Computed values

formula; case; theory; remark; result
amorphous multicomponent oxide with In, Ga and Zn cations in a mole ratio of 2:2:1; "Ga atom (bonded to 5 O; 2.92 Å from the defect) at interstitial H (charge +1; as a hydroxyl; nearest metals In at 2.3 Å, Ga at 2.6 Å, In at 2.6 Å, In at 2.7 Å and Ga at 2.9 Å)"; r²SCAN; "not checked against measurements; a learned potential made the glass; without the cell's charged background, about 0.2 eV higher per unit of positive charge; with the core hole its sign may differ"; "initial-state Ga 1s core-level shift (CLS) from the mean Ga binding energy in the defect-free film -0.23 eV; initial-state gallium 1s core-electron binding energy minus that of the same atom without the defect -0.05 eV"
InGaZnO4 (amorphous, low density, 5.53 g/cm³); "Zn atom (with a share of the trapped electrons; neighbours O at 1.94, 1.99 and 1.99 Å; nearest metal Ga at 2.55 Å; 1.75 Å from the defect) at an O vacancy (charge 0; the missing O was bonded to 1 In, 1 Ga and 2 Zn; nearest metals Ga at 1.6 Å, Zn at 1.8 Å, In at 2.2 Å, Zn at 2.6 Å and Ga at 3.5 Å)"; HSE06 ΔSCF on r2SCAN geometries; "not checked against measurements; a learned potential made the glass"; EB(Zn 2p) − ⟨EB(Zn 2p, defect-free film)⟩ -0.21 eV
gaseous SiCl2(NEtMe); name: dichloro(ethylmethylamido)silicon; ωB97X-D3(BJ); -; "center-to-ligand Si-Cl separation 2.065 Å; Si–N separation 1.704 Å; bond angle ∠(Cl–Si–Cl) 109 deg; smallest Cl–Si–N valence angle 108 deg; largest Cl–Si–N bond angle 109 deg"
clean tungsten (110) versus OH-terminated amorphous SiO2 (4.1 OH/nm²); "initial uptake of tetrakis(dimethylamido)zirconium after the inhibitor aniline (100 Pa; a layer with a one-molecule gap in each cell wherever it stays), precursor at 10 Pa"; transition-state theory on r2SCAN+rVV10 (no better than guessing on published processes); "this method missed its lab check on sticking probabilities; first steps on ideal surfaces, not a film's selectivity; one patch of a glass that a learned potential made; the slab has a lower form; this approach missed its lab check on selectivity; uptake on SiO2 may be too high; uptake on W(110) may be too high"; "log10 of the uptake rate ratio of W(110) to SiO2 at 150 °C 0.0; log10 of the uptake rate ratio of W(110) to SiO2 at 250 °C 0.0; log10 of the uptake rate ratio of W(110) to SiO2 at 350 °C 0.0"